Computed values

At the HISS level, a regular Si-O bond near the interface of HfO2/SiO2 on Si0.75Ge0.25(001) strained to Si (1.7 Å into the amorphous SiO2 from interface 1, the upper (001) face of Si0.75Ge0.25 against SiO2, total charge 0, reaction: among the atoms of Si-O + H2O, a step that breaks Hf-O and O-H and forms O-H and Si-O) (remark: one path at one site in one model; an end point may not be fully relaxed; not checked against measurements) shows a formation energy of the initial state from the neutral site and gas-phase H2O of -1.59 eV and an energy of the final state with respect to the neutral site plus free H2O of 0.94 eV. At the RPBE//r2SCAN+rVV10 level, the removal of one surface atom as AuO(g) on clean Au(111) surface after uptake of 10.3 O atoms/nm² (0.87 nm² cell) (remark: not checked against measurements; a rebuilt layer, which a real surface needn't reach; an upper bound) shows an E_removal (easiest site found, any ligands from the surface) of 3.31 eV. At the binary-encounter-Bethe (BEB) theory on G0W0 levels//ωB97X-D3(BJ) level, gaseous CF3OCHF2 (name: difluoromethyl trifluoromethyl ether) (remark: not checked against measurements) shows a total ionisation cross section σ_ion for 15 eV electrons of 0.0411 Å², a total ionisation cross section σ_ion for 20 eV electrons of 1.01 Å², a total ionisation cross section σ_ion for 30 eV electrons of 4.00 Å², a total ionisation cross section σ_ion for 50 eV electrons of 7.67 Å², a total ionisation cross section σ_ion for 70 eV electrons of 9.34 Å² and a total ionisation cross section σ_ion for 100 eV electrons of 10.2 Å². According to r2SCAN, a Ga atom (bonded to 4 O and 1 H; to 5 O without the defect; 2.13 Å from the defect) at an O vacancy holding two H (charge 0; as two H on metals; the missing O was bonded to 3 Ga; nearest metals Ga at 1.8 Å, Ga at 2.1 Å, Ga at 2.2 Å, Ga at 3.1 Å and Zn at 3.4 Å) in amorphous Ga-Zn oxide (Ga:Zn = 5:1) (remark: not checked against measurements; a learned potential made the glass; with the core hole its sign may differ) has a Ga 1s binding energy shift without final-state effects, relative to the Ga average in the defect-free film of 0.48 eV and a Ga 1s binding energy shift in the initial-state approximation, relative to the same atom without the defect of 0.43 eV. At the ωB97M-V//ωB97X-D3(BJ) level, the gas-phase ion-pair formation e⁻ + Zr(tBu)(OMe)3 → Zr(tBu)(OMe)2⁺ + OCH3⁻ + e⁻ (remark: not checked against measurements) shows a 0 K thermochemical limit for the reaction of 8.98 eV. According to r2SCAN on r2SCAN+rVV10 geometries, the reaction Si-O + H2 → Si-H + H-O of one molecule with one Si-O bond in densified amorphous SiO2 network (at one 1.63 Å bond picked as typical, with the attacked Si bonded to 4 O, and the leaving O to 2 Si at an angle of 131° to the bond) (remark: the same calculation in r2SCAN+rVV10 missed its lab check on reaction energies; the glass is a bond-switching model) has a reaction energy relative to the gas-phase molecule and the pristine glass (negative = exothermic) of 1.89 eV. At the HSE06 ΔSCF on r2SCAN+rVV10 geometries level, a B atom (in BCl2; bonded to 2 Cl, and to C of the surface) of reacted BCl3 (split into BCl2 (on C and Si) and Cl (on Si)) on bare 4H-polytype SiC(11-20) (coverage 0.93 per nm²) (remark: its lab check passed, but had no case like this; other products may be lower; less sure, as electrons probably drifted into a level that the hole pulls down) shows an EB(B 1s) (adsorbate-free surface E_vac = 0, calibrated to one experimental line) of 197.23 eV. At the r2SCAN level, Os [P63/mmc] (in shear on (0001) along [2-1-10], other stresses relaxed) shows an elastic strain energy per atom at a shear strain of 1.4% of 2.4 meV atom⁻¹, an elastic strain energy per atom at a shear strain of 3.5% of 14.7 meV atom⁻¹ and an elastic strain energy per atom at a shear strain of 7% of 57.2 meV atom⁻¹. According to HISS, an interstitial H atom complexed with Al-site Si in alpha-alumina (net spin 1 μB at charge -1 and 0 μB at charge -2, in a metastable form at charge -1) (remark: it has rearranged away from the named sites) has a mass-weighted atomic displacement between the relaxed -1 and -2 charge states of 2.21 amu^½ Å and a peak atomic displacement for the -1/-2 charge-state pair of 0.30 angstrom. At the HSE06 on r2SCAN geometries level, a Zn atom (bonded to 4 O at 1.91 to 2.11 Å) in amorphous Ga-Zn oxide (Ga:Zn = 1:1) (defect-free, quenched sample 4) (remark: such values missed their lab check; a learned potential made the glass) shows a ⁶⁷Zn quadrupole coupling C_Q (eQV_zz/h) of -32.5 MHz. According to a mean-field microkinetic model on r2SCAN+rVV10//rev-vdW-DF2 (worse than guessing on published processes), an AB thermal ALD cycle for Cu on Cu(111) with A = Cu(P(CH3)3)Cp and B = NH3 (doses: 10 Pa for 2 s then 100 Pa for 10 s, with 5 s purges) (remark: this model missed its lab check; the precursor already loosens a ligand as it lands; the model has no sink for the precursor's carbon, so any that stays limits growth; no growth of Cu, with solid C favoured; that may be false, as this functional puts deposition too far uphill) has a net Cu loading per cycle at T = 200 °C of 0.0099 atoms/nm². According to HSE06, O-site F in zircon (ZrSiO4) (charge 0, spin 1/2, about Cs symmetry, nucleus: O with 1 Si at 1.63 Å and 2 Zr at 2.20 to 2.26 Å, 2.26 Å from the atom with the most spin) (remark: this charge is never the stable one) has a principal component of A(¹⁷O) with the smallest absolute value of 4.80 MHz, a ¹⁷O HFC principal value Aii (second largest in magnitude) of 6.74 MHz, a largest-magnitude principal value of the ¹⁷O hyperfine tensor of 6.76 MHz and a core spin-polarisation contribution to A_iso(¹⁷O) of -0.83 MHz. According to r2SCAN, heavily doped AlSb (F-43m) with 1.56% substitution of Sb by Te ([Te] = 2.7×10²⁰ cm⁻³) (periodic array of neutral dopants, at the undoped r2SCAN+rVV10 lattice, no spin-orbit coupling) (remark: not checked against measurements) has a Fermi level position above the CBM (pristine host, same electron density, compensating jellium) of 0.114 eV. According to PBE0-D3(BJ) on r2SCAN+rVV10 geometries, the reaction Se-Se + HCl → Se-Cl + H-Se of one molecule with one Se-Se bond in As2Se3 (amorphous) (at the bond with the lowest transition state found) (remark: barely checked against measurements; a learned potential made the glass; probably about 0.2 eV too low, to judge by coupled cluster on molecules) has an activation energy relative to the molecule's lowest-energy state next to the bond of 0.67 eV. At the r2SCAN level, W-for-Cu substitution in amorphous Cu50Zr50 (mean over sites) (remark: not checked against measurements; a learned potential made the glass; only 1 site gave a value; sites were chosen for an easy hop of the host's atom) shows a ΔE‡ for the hop into a neighboring Cu vacancy of 0.28 eV. According to r2SCAN-D4/SMD//B3LYP-D4, the aqueous oxidation of the Ge-Ge bond of GeH-Ge at a corner of a ten-atom cage cut from germanium and capped with H, as on a (111) face (a cluster model of germanium) by H2O2 (3 further explicit waters, etchant at 1 mol/L, one-step oxidation) (remark: this method missed its lab check; the change with temperature is unreliable; B3LYP-D4 and ωB97M-V disagree, so the saddle may be misplaced; ωB97M-V's barriers for Ge and SiGe are far above those from measured etch rates) has a log₁₀(k_TST/s⁻¹) per bond (80 °C, [etchant] = 1 M) of -4.6. At the RPBE on rescaled r2SCAN geometries level, a free-standing 0.77 nm thick (010) film of rhodium silicide [Pnma, no. 62] (5 atomic layers, 300 K, current along [100]) (remark: not checked against measurements; functionals differ widely on its moments) shows a conductance per unit width in the ballistic limit of 3.08 G₀/nm, a ballistic electrical conductance divided by cross-section area of 0.306 ×10¹⁵ S/m², a conductance per unit cross section relative to bulk in the ballistic limit of 2.65 and a fraction of bulk conductivity at the same constant scattering time of 3.66. According to HSE06-D3(BJ)//r2SCAN+rVV10, the etch step (*N)2(*NH)SiF + HF(g) → (*N)2SiF2···*NH2 (HF adding across the Si-N back bond (to *NH)) on β-Si3N4(0001) with OH and NH coverages of 6.0 and 6.0 nm⁻² (1.50 nm² cell) (remark: r2SCAN+rVV10 missed its lab check on barriers; the surface is metastable, as it has a lower form) has an E(TS) − E(adsorbed reactants) of 1.41 eV. According to r2SCAN, an O atom (bonded to 1 Ga and 3 Zn; 3.73 Å from the defect) at an O vacancy (charge +2; the missing O was bonded to 1 Ga and 3 Zn; nearest metals Ga at 1.8 Å, Zn at 2.2 Å, Zn at 2.3 Å, Zn at 2.3 Å and Zn at 3.1 Å) in amorphous gallium zinc oxide with an atomic Ga:Zn ratio of 1:2 (remark: not checked against measurements; a learned potential made the glass; without the cell's charged background, about 0.2 eV higher per unit of positive charge; with the core hole its sign may differ) has an O 1s binding energy shift without final-state effects, relative to the O average in the defect-free film of 0.82 eV and an O 1s binding energy shift in the initial-state approximation, relative to the same atom without the defect of 1.06 eV. According to harmonic transition-state theory on optB88-vdW//rev-vdW-DF2, the Mo(PF3)6* → Mo(PF3)5* + PF3* step on Si-terminated tetragonal-phase MoSi2(112) at an H pre-coverage of 2.4 nm⁻² (1.65 nm² cell) (remark: the same calculation in rev-vdW-DF2 missed its lab check on clean surfaces' barriers; may be too fast, as any rise to the separated fragments isn't counted) has a log10 of the forward rate constant in s⁻¹ at 200 °C of 0.8, a log10 of the forward rate constant in s⁻¹ at 300 °C of 3.0, a log10 of the forward rate constant in s⁻¹ at 400 °C of 4.5 and a log10(sr) at 300 °C, with sr the reactive sticking coefficient without blocking by the layer of -8.5. According to r2SCAN+rVV10//rev-vdW-DF2, the dissociation of adsorbed RhCl3 into adsorbed RhCl2 and Cl on Zn-precovered Rh(111) (15.9 Zn atoms per nm²) (lateral cell area: 1.01 nm²) (remark: the same calculation in rev-vdW-DF2 missed its lab check on clean surfaces' barriers; the energy of spin polarization is rev-vdW-DF2's; no saddle, as the path falls straight to the products; the slab's lower magnetic state isn't used; a reactant or product has no intact minimum) has a maximum energy along the proposed reaction path, relative to the gas-phase reactant of -1.87 eV. At the rev-vdW-DF2//r2SCAN+rVV10 level, the removal of one surface atom as H2O(g) on initially clean rutile GeO2(110) with 1.9 adsorbed HCl molecules per nm² (1.07 nm² cell) (remark: not checked against measurements; an upper bound; sensitive to the slab's thickness) shows an E_removal (easiest site found, any ligands from the surface) of 3.91 eV. At the HSE06-D3(BJ)//r2SCAN+rVV10 level, the reaction O-H* + AlMe3 → O-AlMe2* + CH4 (first ligand exchange) on GaAs(110) fully covered by OH on the top Ga sites and H on the top As sites, one per site (1.35 nm² cell) (remark: r2SCAN+rVV10 missed its lab check on barriers) shows a surface reaction barrier from the adsorbed reactant, E_act of 0.81 eV, an apparent activation energy (TS relative to the separated reactants) of -0.79 eV and an energy barrier of the reverse surface reaction, from adsorbed products of 2.09 eV. According to HSE06, In-site Nb in indium antimonide (remark: this method missed its lab check) has a single stable charge state of the dopant of 0.00 e.